First-principles data

Brittle cleavage parallel to the (111) crystallographic plane of cubic Ru1 Ti1 in Pm3̄m (interlayer spacing 0.89 Å at the cut, Ti termination on one face and Ru on the other) was studied in r2SCAN+rVV10 on r2SCAN geometries (remark: not checked against measurements; r2SCAN probably overstates the clean faces' magnetism), where its relaxed work of separation W_sep in the 1×1 surface cell (both surfaces combined) equals 6.83 J m-2, its unrelaxed cleavage energy (total for both faces) equals 7.29 J m-2 and its peak cohesive stress in unrelaxed cleavage, approximated by the stress at r2SCAN's peak-stress opening equals 40.4 GPa.

Brittle cleavage parallel to the (101̄0) crystallographic plane of trigonal O2 Si1 in P3₁21 (α-quartz structure, a corrugated cut whose sides interlock by 1.15 Å, with O outermost on both sides, reconstructed in a cell of 7.31 × 7.31 Å at 96°) was studied in r2SCAN+rVV10 on r2SCAN geometries (remark: not checked against measurements; the slab may have begun to change phase, so it may depend on the thickness; may depend on the slab's thickness), where its relaxed work of separation W_sep for the lowest-energy structure found with r2SCAN (both surfaces combined) equals 2.06 J m-2.

Cleavage on the (10-11) plane of Re in P63/mmc (cut between atomic planes 1.75 Å apart) was studied in RPBE on rescaled r2SCAN geometries (remark: not checked against measurements; in r2SCAN the structure is unstable, or nearly so, even before it's strained), where its relaxed work of separation W_sep in the 1×1 surface cell (both surfaces combined) equals 6.33 J m-2, its unrelaxed cleavage energy (total for both faces) equals 6.50 J m-2 and its peak cohesive stress in unrelaxed cleavage, approximated by the stress at r2SCAN's peak-stress opening equals 44.3 GPa.

Brittle cleavage parallel to the (010) crystallographic plane of monoclinic O2 Zr1 in P2₁/c (monoclinic baddeleyite phase, a < b < c, β = 99°, cleaved between atomic layers 0.08 Å apart, both surfaces O-terminated) was studied in r2SCAN meta-GGA (remark: not checked against measurements; may depend on the slab's thickness; the slab may have begun to change phase, so it may depend on the thickness), where its relaxed work of separation W_sep in the 1×1 surface cell (both surfaces combined) equals 2.98 J m-2.

Within r2SCAN+rVV10 on r2SCAN geometries, cleavage along a (111) plane doped with S at Cu sites in cubic Cu in Fm3̄m (sulfur sheet concentration 18.09/nm², equivalent to 1 in each primitive planar cell, neutral supercell, split at an interlayer distance of 2.06 Å) (remark: not checked against measurements) is found to have an energy per unit cross-sectional area to cleave into two relaxed surfaces of 1.443 J m-2.

Brittle cleavage parallel to the (101̄1) crystallographic plane of hexagonal Y in P6₃/mmc (cleaved between atomic layers spaced 2.32 Å apart) was studied in RPBE on rescaled r2SCAN geometries (remark: not checked against measurements), where its relaxed work of separation W_sep in the 1×1 surface cell (both surfaces combined) equals 1.81 J m-2, its unrelaxed cleavage energy (total for both faces) equals 1.875 J m-2 and its peak cohesive stress in unrelaxed cleavage, approximated by the stress at r2SCAN's peak-stress opening equals 7.80 GPa.

Brittle cleavage parallel to the (100) crystallographic plane of cubic Pt3 Ti1 in Pm3̄m (L12, cleavage-plane spacing 1.96 Å, Pt+Ti-terminated on one side and Pt-terminated on the other) was studied in r2SCAN+rVV10 on r2SCAN geometries (remark: not checked against measurements), where its relaxed work of separation W_sep in the 1×1 surface cell (both surfaces combined) equals 5.38 J m-2, its unrelaxed cleavage energy (total for both faces) equals 5.67 J m-2 and its peak cohesive stress in unrelaxed cleavage, approximated by the stress at r2SCAN's peak-stress opening equals 36.9 GPa.

Within r2SCAN meta-GGA, cleavage along a (111) plane doped with Au at Rh sites in cubic Rh in Fm3̄m (4.0 Au atoms/nm² (1 per 4 primitive surface cells), charge-neutral supercell, cleaved between atomic layers 2.19 Å apart) (remark: not checked against measurements; r2SCAN probably overstates the clean faces' magnetism) is found to have an energy per unit cross-sectional area to cleave into two relaxed surfaces of 3.84 J m-2.

Brittle cleavage parallel to the (110) crystallographic plane of tetragonal O2 Ti1 in I4₁/amd (anatase structure, cut between atomic planes 1.34 Å apart, with Ti and O outermost on both sides) was studied in r2SCAN+rVV10 on r2SCAN geometries (remark: not checked against measurements; may depend on the slab's thickness; the clean faces are a reconstruction, which may need heat to form), where its relaxed work of separation W_sep in the 1×1 surface cell (both surfaces combined) equals 2.73 J m-2.

Within RPBE on rescaled r2SCAN geometries, cleavage along a (111) plane doped with As at Ir sites in cubic Ir in Fm3̄m (3.91 As atoms/nm² (1 per 4 primitive surface cells), charge-neutral supercell, cleaved between atomic layers 2.22 Å apart) (remark: not checked against measurements) is found to have an energy per unit cross-sectional area to cleave into two relaxed surfaces of 3.15 J m-2.

Cleavage on the (100) plane of PbSe in Fm-3m (cut between atomic planes 3.09 Å apart, with Pb and Se outermost on both sides) was studied in HSE06 on r2SCAN geometries (remark: not checked against measurements), where its relaxed work of separation W_sep in the 1×1 surface cell (both surfaces combined) equals 0.399 J m-2.

Brittle cleavage parallel to the (210) crystallographic plane of cubic N1 Zr1 in Fm3̄m (stepped cleavage surface, 4.59 Å × 10.25 Å surface cell) was studied in r2SCAN meta-GGA (remark: not checked against measurements; r2SCAN probably overstates the clean faces' magnetism), where its relaxed work of separation W_sep for the lowest-energy structure found with r2SCAN (both surfaces combined) equals 4.22 J m-2.

Cleavage along a (0001) plane doped with Ge at Ru sites in hexagonal Ru in P6₃/mmc (3.95 Ge atoms/nm² (1 per 4 primitive surface cells), charge-neutral supercell, cleaved between atomic layers 2.13 Å apart) was studied in r2SCAN+rVV10 on r2SCAN geometries (remark: not checked against measurements; r2SCAN probably overstates the clean faces' magnetism), where its energy per unit cross-sectional area to cleave into two relaxed surfaces equals 5.54 J m-2.

Brittle cleavage parallel to the (100) crystallographic plane of cubic Al1 Sb1 in F4̄3m (stepped cleavage surface, 6.18 Å × 6.18 Å surface cell) was studied in r2SCAN+rVV10 on r2SCAN geometries (remark: not checked against measurements; the clean faces are a reconstruction, which may need heat to form; may depend on the slab's thickness), where its relaxed work of separation W_sep for the lowest-energy structure found with r2SCAN (both surfaces combined) equals 1.963 J m-2.

Cleavage on the (10-10) plane of ZrS2 in P-3m1 (1T polytype, with a stepped cut in a cell of 3.68 × 11.71 Å) was studied in r2SCAN+rVV10 (remark: not checked against measurements), where its relaxed work of separation (both faces together, for the lowest structure found in r2SCAN+rVV10) equals 1.318 J/m².